Computed values

alpha-quartz SiO2 (space group P3_221, no. 154), V_O-Ge_Si pair, spin magnetic moments of 0 and 1 μB in charge states +2 and +1, respectively by DD-r2SCAN + one-dimensional multiphonon theory with HSE06 coupling (remark: one charge is never the lowest (negative U); an unsure charge correction; the carrier changes its orbital on the way; one vibration describes it poorly; from an extrapolated curve; other routes probably dominate; such values missed their lab check badly, and real capture can be far faster) -> direct multiphonon electron capture cross-section at 300 K, charge state +2 6.8e-21 cm²
cubic (B1) AlN with 2.08% cation-site Hf and 2.08% anion-site C substitution, fully relaxed, single Al47HfCN47 SQS by DFT-PBEsol (remark: the same calculation in r2SCAN+rVV10 missed its lab check) -> total energy difference with respect to the wurtzite phase 210.0 meV per formula unit